DFT results

| formula | case | theory | remark | average tilt of the tails away from the perpendicular to the surface [deg] |
|---|---|---|---|---|
| clean NiAl(110) surface | ordered monolayer of the amine C10H6F17N (R-NH2 → RNH2*, R = 1H,1H,2H,2H-perfluorodecyl), 2.47 molecules per nm², 2 per cell | rev-vdW-DF2 | this kind of calculation missed its lab check; such tilts were far too large | 51.5 |
| bare rutile GeO2(110) | ordered monolayer of the sulfonic acid C6H6O3S (R-SO3H → RSO3* + H*, R = phenyl, H* on a surface anion), 3.74 molecules per nm², 2 per cell | rev-vdW-DF2 | this kind of calculation missed its lab check; sensitive to the slab's thickness; such tilts were far too large | 34.5 |
| clean rutile TiO2 (110) surface | ordered monolayer of the sulfonic acid C12H26O3S (R-SO3H → RSO3* + H*, R = dodecyl, H* on a surface anion), 3.49 molecules per nm², 2 per cell | rev-vdW-DF2 | this kind of calculation missed its lab check; sensitive to the slab's thickness; such tilts were far too large | 51.5 |
| clean β-Mo2N(001) slab | ordered monolayer of the phosphonic acid C18H39O3P (R-PO(OH)2 → RPO3H* + ½ H2, R = octadecyl), 3.69 molecules per nm², 2 per cell | rev-vdW-DF2 | this kind of calculation missed its lab check; r2SCAN+rVV10's magnetism here may be an artefact; such tilts were far too large; protons moved, so the layer isn't quite the equation's product | 48 |
| bare Rh(111) | ordered monolayer of the thiol C11H25NS (R-SH → RS* + ½ H2, R = 11-aminoundecyl), 4.6 molecules per nm², 2 per cell | rev-vdW-DF2 | this kind of calculation missed its lab check; such tilts were far too large | 39 |
| unmodified iridium (111) | ordered monolayer of the carboxylic acid C8H8O2 (R-COOH → RCOO* + ½ H2, R = benzyl), 5.24 molecules per nm², 2 per cell | rev-vdW-DF2 | this kind of calculation missed its lab check; such tilts were far too large | 37.5 |
| clean β-Ga2O3(010) slab | ordered monolayer of the thiol C18H38S (R-SH → RS* + H*, R = octadecyl, H* on a surface anion), 2.91 molecules per nm², 2 per cell | rev-vdW-DF2 | this kind of calculation missed its lab check; such tilts were far too large | 59 |
| clean monoclinic HfO2(-111) | ordered monolayer of the carboxylic acid C7H5F9O2 (R-COOH → RCOO* + H*, R = 1H,1H,2H,2H-perfluorohexyl, H* on a surface anion), 3.44 molecules per nm², 3 per cell | rev-vdW-DF2 | this kind of calculation missed its lab check; such tilts were far too large | 42.7 |